First-principles data

Crystal & System & Theory & Remark & Ionization energy [eV] \\
\hline
Bi1 Sb1 Sn1 Te4 & nanosheet, two layers, turned 180°, Te over Te & rVV10 & doubtful & 5.16 \\
ordered GaTe$_{0.5}$Se$_{0.5}$ & nanosheet, two layers, parallel, Te over a hollow & HSE06@PBE & doubtful & 5.84 \\
calcium chloride (CaCl$_{2}$) & nanosheet, two layers, parallel, Cl over a deeper Cl & PBEsol+D3(BJ) & - & 8.01 \\
As1 Bi1 Se2 Te1 & nanosheet, two layers, parallel, Te over Bi & HSEsol & doubtful & 6.18 \\
molybdenum disulfide (MoS$_{2}$) & nanosheet, two layers, parallel, S over S & rSCAN & - & 5.94 \\
gallium(II) sulfide (GaS) & nanosheet, two layers, parallel, S over Ga & SCAN & - & 6.19 \\
In2SeS & sheet, two layers, turned 180°, Se over S & r2SCAN+rVV10 & doubtful & 6.41 \\
ordered In$_{0.5}$Ga$_{0.5}$Se & nanosheet, two layers, parallel, Se over Se & PBE+D3(BJ) & doubtful & 5.83 \\
lead iodide (PbI$_{2}$) & nanosheet & revPBE+D3 & - & 6.33 \\
copper(I) iodide (CuI) & nanosheet, two layers, turned 180°, I over a hollow & r2SCAN+D3(BJ) & - & 4.93 \\
indium monotelluride (InTe) & nanosheet, two layers, parallel, Te over a hollow & r2SCAN+D3(BJ) & - & 5.26 \\
Bi1 Sb1 Te3 & nanosheet, two layers, parallel, Te over Te & PBE+D3(BJ) & doubtful & 4.87 \\
Sc2 Se1 Te2 & nanosheet, two layers, parallel, Te over Se & HSE03 & doubtful & 5.62 \\
ordered AlSe$_{0.5}$S$_{0.5}$ & nanosheet, two layers, turned 180°, Se over S & PBE+D3(BJ) & doubtful & 5.90 \\
PtSe2 & sheet, two layers, parallel, Se over a deeper Se & HSE06 & - & 5.17 \\
ordered In$_{0.5}$Ga$_{0.5}$Te & nanosheet, two layers, parallel, Te over a hollow & PBE0+D3(BJ)-ATM & doubtful & 5.44 \\